Calculated properties

Formula, Symmetry, Method, Result
Ta2B, I4/mcm, r2SCAN, formation energy -0.59 eV/atom
Sc3BiTe2, I4/mmm, r2SCAN+rVV10, field gradient Vzz (Bi) -0.25 ×10²¹ V/m²; field gradient's asymmetry (Bi) 0.00; quadrupole coupling size (Bi) 2.53 MHz; highest NQR line (Bi) 0.421 MHz; field gradient Vzz (Te) -0.48 ×10²¹ V/m²; field gradient's asymmetry (Te) 0.00
La4SiTe2S, P2/m, r2SCAN+rVV10, elastic constant (C11) 107 GPa; elastic constant (C12) 32.8 GPa; elastic constant (C13) 49.7 GPa; elastic constant (C22) 110 GPa; elastic constant (C23) 50.7 GPa; elastic constant (C33) 98.3 GPa
Pt4TiLa2Ge3, P-4m2, r2SCAN, states at the Fermi level per eV per atom of its element (La 5d) 0.78; states at the Fermi level per eV per atom of its element (La 4f) 0.10; states at the Fermi level per eV per atom of its element (Ti 3d) 1.34; states at the Fermi level per eV per atom of its element (Pt 5d) 0.32; states at the Fermi level per eV per atom of its element (Ge 4s) 0.042; states at the Fermi level per eV per atom of its element (Ge 4p) 0.40
C20H22N4O6, P-1, r2SCAN+rVV10 shifted to the HSE06 gap, refractive index at 589 nm (at 44° from c) 1.68; refractive index at 589 nm (at 47° from a) 1.88; refractive index at 589 nm (at 47° from c) 2.16
Cu3PdTi2, C2/c, r2SCAN, states at the Fermi level 0.84 per eV per atom
CrYSeO6, P-31c, r2SCAN+U shifted to the HSE06 gap, onset of direct absorption at 1 per μm 3.96 eV; calculated onset above band gap 0.14 eV; onset of direct absorption at 10 per μm 4.20 eV; direct absorption at 589 nm 0.00 per μm; efficiency of an ideal solar cell 0.5 μm thick by direct absorption 0.0 %
Nb2MoIr, P4/mmm, r2SCAN, unscreened plasma energy of free electrons 5.09 eV; least unscreened plasma energy over polarisations 5.02 eV; lowest plasmon 11.78 eV; plasmonic quality −ε1/ε2 at 633 nm 0.29; sunlight absorbed by an opaque piece 34 %; daylight through a 10 nm film 14 %
Sn2Zr, P6_222, r2SCAN, resistivity times mean free path along worst axis 20.3 ×10⁻¹⁶ Ω m²
MnMgSi4O10, P4/ncc, r2SCAN+U, formation energy -2.94 eV/atom
BaRuN3, Cmcm, r2SCAN, elastic constant (C11) 179 GPa; elastic constant (C12) 70.7 GPa; elastic constant (C13) 39.7 GPa; elastic constant (C22) 153 GPa; elastic constant (C23) 58.0 GPa; elastic constant (C33) 153 GPa
Rh2CaB2, I4/mmm, r2SCAN, nearest neighbours (Rh–B) 2.10 Å; nearest neighbours (Ca–Rh) 3.12 Å
CuCrAsO6, P42nm, r2SCAN+U shifted to the HSE06 gap, calculated onset above band gap 0.11 eV; onset of direct absorption at 10 per μm 1.69 eV; direct absorption at 589 nm 17 per μm; efficiency of an ideal solar cell 0.5 μm thick by direct absorption 27.9 %
AlGaIrRh, P4mm, r2SCAN, unscreened plasma energy of free electrons 4.60 eV; least unscreened plasma energy over polarisations 4.28 eV; lowest plasmon 20.21 eV; sunlight absorbed by an opaque piece 49 %; daylight through a 10 nm film 31 %; width of hyperbolic range 0.00 eV
CaCo3(CO3)4, P1, r2SCAN+U, "electrons per atom (filled shells, Co 3d) 7.2; band centre from the valence band top (filled shells, Co 3d) -2.28 eV; electrons per atom (filled shells, C 2p) 1.4; band centre from the valence band top (filled shells, C 2p) -6.69 eV; electrons per atom (filled shells, O 2p) 4.9; band centre from the valence band top (filled shells, O 2p) -3.85 eV"
Cr2P3TeO12, Cc, r2SCAN+U, field gradient Vzz (Te) -101 ×10²¹ V/m²; field gradient's asymmetry (Te) 0.10
LaNi2In2, C2/m, r2SCAN, elastic constant (C44) 50.6 GPa; elastic constant (C55) 37.0 GPa; elastic constant (C66) 25.6 GPa; elastic constant (C15) 6.8 GPa; elastic constant (C25) -15.0 GPa; elastic constant (C35) -12.8 GPa
Mn8Nb3Si, P3m1, r2SCAN, nearest neighbours (Mn–Mn) 2.37 Å; nearest neighbours (Mn–Si) 2.79 Å; nearest neighbours (Nb–Si) 2.79 Å; nearest neighbours (Nb–Mn) 2.80 Å
TiLi2Rb2S4, P4_2/mcm, r2SCAN+rVV10 shifted to the HSE06 gap, refractive index at 589 nm (across c) 2.11; refractive index at 589 nm (along c) 2.10
AlRhRuTi, F-43m, r2SCAN, shear modulus 135 GPa; Young's modulus 337 GPa; Poisson ratio 0.25; density 8.37 g/cm³; hydrostatic bulk modulus 227 GPa; universal anisotropy index 0.03
In4Ni2La3, C2/m, r2SCAN, calculated band gap 0.00 eV
GaZr6Sb2, P-62m, r2SCAN, width of hyperbolic range 0.00 eV; mean interband ε2 from 800 to 2500 nm 34
LuAgRb2F6, I4/m, r2SCAN, shear modulus 7.1 GPa; Young's modulus 20.2 GPa; Poisson ratio 0.43; density 5.22 g/cm³; hydrostatic bulk modulus 44.5 GPa; universal anisotropy index 3.3
TiH2P2O6, P-3, r2SCAN+U+rVV10, calculated least direct gap 3.69 eV
BiAu3, Pmmn, r2SCAN, width of hyperbolic range 0.00 eV; mean interband ε2 from 800 to 2500 nm 46
Y2Ni2Ga, Cmmm, r2SCAN, elastic constant (C11) 127 GPa; elastic constant (C12) 73.8 GPa; elastic constant (C13) 77.0 GPa; elastic constant (C22) 146 GPa; elastic constant (C23) 58.9 GPa; elastic constant (C33) 121 GPa
AgMgCe, P-62m, r2SCAN, volume 25.6 Å³/atom
CrIn2Br8, C2/m, r2SCAN+U+rVV10, hole mass (along a) 3.6 m_e; hole mass (along b) 15 m_e
Pd2Ni2Ti2ZrAs4, Pm, r2SCAN, states at the Fermi level per eV per atom of its element (Zr 4d) 0.24; states at the Fermi level per eV per atom of its element (Ti 3d) 0.42; states at the Fermi level per eV per atom of its element (Ni 3d) 0.16; states at the Fermi level per eV per atom of its element (Pd 4d) 0.086; states at the Fermi level per eV per atom of its element (As 4s) 0.004; states at the Fermi level per eV per atom of its element (As 4p) 0.068
GaMnY3S7, P6_3, HSE06, calculated band gap 2.81 eV
BaRhIrP2, I-4m2, r2SCAN, nearest neighbours (Ir–P) 2.35 Å; nearest neighbours (Rh–P) 2.35 Å; nearest neighbours (Ba–P) 3.38 Å
Pd2RbF5, Imma, HSE06, calculated band gap 2.57 eV